r2SCAN+U predicts that AlMo2B3O9 (space group No. 147) has a formation energy from the elements of -2.60 eV per atom.